Q: What does DFT (r2SCAN) give for ZnPdZr₂ (space group P4/mmm, no. 123)?
A: The absorptive part of the interband relative permittivity at 3 eV is 10 and the absorptive part of the interband relative permittivity at 5 eV is 8.4.

Q: What does DFT (r2SCAN) give for In₃AgMg₂ (space group Pmm2, no. 25)?
A: The absorptive part of the interband relative permittivity at 0.5 eV is 159, the absorptive part of the interband relative permittivity at 0.75 eV is 64, the absorptive part of the interband relative permittivity at 1 eV is 39, the absorptive part of the interband relative permittivity at 1.25 eV is 27, the absorptive part of the interband relative permittivity at 1.5 eV is 21 and the absorptive part of the interband relative permittivity at 2 eV is 14.

Q: What does DFT (r2SCAN) give for IrMg₁₃ (space group C2/m, no. 12)?
A: The absorptive part of the interband relative permittivity at 3 eV is 7.0 and the absorptive part of the interband relative permittivity at 5 eV is 1.7.

Task: estimate the DFT (r2SCAN) result for Sr2Zn4Ga3Ge (space group P-4m2).
Answer: absorptive part of the interband relative permittivity at 3 eV 15 and absorptive part of the interband relative permittivity at 5 eV 5.5

Task: estimate the DFT (r2SCAN) result for Y4GeP3 (space group Pm-3m).
Answer: absorptive part of the interband relative permittivity at 0.5 eV 30, absorptive part of the interband relative permittivity at 0.75 eV 20, absorptive part of the interband relative permittivity at 1 eV 9.2, absorptive part of the interband relative permittivity at 1.25 eV 8.6, absorptive part of the interband relative permittivity at 1.5 eV 8.7 and absorptive part of the interband relative permittivity at 2 eV 7.7

Q: What does DFT (r2SCAN) give for Al₂HfSc (space group P4/mmm, no. 123)?
A: The absorptive part of the interband relative permittivity at 3 eV is 12 and the absorptive part of the interband relative permittivity at 5 eV is 8.4.

Task: estimate the DFT (r2SCAN) result for Ta₃Ge₂ (space group P4/mbm, no. 127).
Answer: absorptive part of the interband relative permittivity at 3 eV 13 and absorptive part of the interband relative permittivity at 5 eV 12

Q: What does DFT (r2SCAN) give for CuIr₄Sc₅ (space group P4/mmm, no. 123)?
A: The absorptive part of the interband relative permittivity at 0.5 eV is 36, the absorptive part of the interband relative permittivity at 0.75 eV is 57, the absorptive part of the interband relative permittivity at 1 eV is 70, the absorptive part of the interband relative permittivity at 1.25 eV is 44, the absorptive part of the interband relative permittivity at 1.5 eV is 26 and the absorptive part of the interband relative permittivity at 2 eV is 11.

Task: estimate the DFT (r2SCAN) result for ScSi (space group Pnma).
Answer: absorptive part of the interband relative permittivity at 0.5 eV 17, absorptive part of the interband relative permittivity at 0.75 eV 30, absorptive part of the interband relative permittivity at 1 eV 29, absorptive part of the interband relative permittivity at 1.25 eV 15, absorptive part of the interband relative permittivity at 1.5 eV 14 and absorptive part of the interband relative permittivity at 2 eV 16

Q: What does DFT (r2SCAN) give for CuY₅Se₄ (space group C2/m, no. 12)?
A: The absorptive part of the interband relative permittivity at 3 eV is 3.5 and the absorptive part of the interband relative permittivity at 5 eV is 6.0.

Q: What does DFT (r2SCAN) give for Sc2Rh4GaGe (space group P4/mmm)?
A: The absorptive part of the interband relative permittivity at 0.5 eV is 19, the absorptive part of the interband relative permittivity at 0.75 eV is 12, the absorptive part of the interband relative permittivity at 1 eV is 14, the absorptive part of the interband relative permittivity at 1.25 eV is 17, the absorptive part of the interband relative permittivity at 1.5 eV is 21 and the absorptive part of the interband relative permittivity at 2 eV is 19.

Task: estimate the DFT (r2SCAN) result for NbRuGa (space group P-62m).
Answer: absorptive part of the interband relative permittivity at 3 eV 23 and absorptive part of the interband relative permittivity at 5 eV 12

Task: estimate the DFT (r2SCAN) result for NdPtGa (space group Pnma).
Answer: absorptive part of the interband relative permittivity at 3 eV 9.4 and absorptive part of the interband relative permittivity at 5 eV 8.3

Task: estimate the DFT (r2SCAN) result for Al₄Ga₃Sr₂Ge (space group P4̄m2, no. 115).
Answer: absorptive part of the interband relative permittivity at 0.5 eV 30, absorptive part of the interband relative permittivity at 0.75 eV 23, absorptive part of the interband relative permittivity at 1 eV 19, absorptive part of the interband relative permittivity at 1.25 eV 17, absorptive part of the interband relative permittivity at 1.5 eV 19 and absorptive part of the interband relative permittivity at 2 eV 27

Q: What does DFT (r2SCAN) give for Sn₂NiY (space group Immm, no. 71)?
A: The absorptive part of the interband relative permittivity at 3 eV is 15 and the absorptive part of the interband relative permittivity at 5 eV is 10.

Q: What does DFT (r2SCAN) give for Bi₃Ga₃La₁₀ (space group P6̄2m, no. 189)?
A: The absorptive part of the interband relative permittivity at 0.5 eV is 34, the absorptive part of the interband relative permittivity at 0.75 eV is 24, the absorptive part of the interband relative permittivity at 1 eV is 28, the absorptive part of the interband relative permittivity at 1.25 eV is 27, the absorptive part of the interband relative permittivity at 1.5 eV is 23 and the absorptive part of the interband relative permittivity at 2 eV is 16.

Task: estimate the DFT (r2SCAN) result for AuCa₃Si₃ (space group C2/m, no. 12).
Answer: absorptive part of the interband relative permittivity at 3 eV 13 and absorptive part of the interband relative permittivity at 5 eV 6.4

Q: What does DFT (r2SCAN) give for V (space group Fd3̄m, no. 227)?
A: The absorptive part of the interband relative permittivity at 3 eV is 22 and the absorptive part of the interband relative permittivity at 5 eV is 9.2.

Task: estimate the DFT (r2SCAN) result for Ni2SiP (space group Pmmn).
Answer: absorptive part of the interband relative permittivity at 0.5 eV 80, absorptive part of the interband relative permittivity at 0.75 eV 26, absorptive part of the interband relative permittivity at 1 eV 18, absorptive part of the interband relative permittivity at 1.25 eV 14, absorptive part of the interband relative permittivity at 1.5 eV 14 and absorptive part of the interband relative permittivity at 2 eV 13

Q: What does DFT (r2SCAN) give for SnAu₂Pd₅ (space group I4/mmm, no. 139)?
A: The absorptive part of the interband relative permittivity at 0.5 eV is 100, the absorptive part of the interband relative permittivity at 0.75 eV is 97, the absorptive part of the interband relative permittivity at 1 eV is 67, the absorptive part of the interband relative permittivity at 1.25 eV is 39, the absorptive part of the interband relative permittivity at 1.5 eV is 31 and the absorptive part of the interband relative permittivity at 2 eV is 19.

Task: estimate the DFT (r2SCAN) result for ZnZrHf (space group I4mm, no. 107).
Answer: absorptive part of the interband relative permittivity at 0.5 eV 25, absorptive part of the interband relative permittivity at 0.75 eV 27, absorptive part of the interband relative permittivity at 1 eV 29, absorptive part of the interband relative permittivity at 1.25 eV 24, absorptive part of the interband relative permittivity at 1.5 eV 21 and absorptive part of the interband relative permittivity at 2 eV 26

Task: estimate the DFT (r2SCAN) result for CdPdSm (space group P6̄2m, no. 189).
Answer: absorptive part of the interband relative permittivity at 0.5 eV 98, absorptive part of the interband relative permittivity at 0.75 eV 57, absorptive part of the interband relative permittivity at 1 eV 33, absorptive part of the interband relative permittivity at 1.25 eV 22, absorptive part of the interband relative permittivity at 1.5 eV 16 and absorptive part of the interband relative permittivity at 2 eV 13

Task: estimate the DFT (r2SCAN) result for PtY₂Se (space group R3̄m, no. 166).
Answer: absorptive part of the interband relative permittivity at 0.5 eV 48, absorptive part of the interband relative permittivity at 0.75 eV 25, absorptive part of the interband relative permittivity at 1 eV 13, absorptive part of the interband relative permittivity at 1.25 eV 10, absorptive part of the interband relative permittivity at 1.5 eV 11 and absorptive part of the interband relative permittivity at 2 eV 5.5

Q: What does DFT (r2SCAN) give for Zn₃IrLa₂Ge₄ (space group P4̄m2, no. 115)?
A: The absorptive part of the interband relative permittivity at 3 eV is 12 and the absorptive part of the interband relative permittivity at 5 eV is 9.8.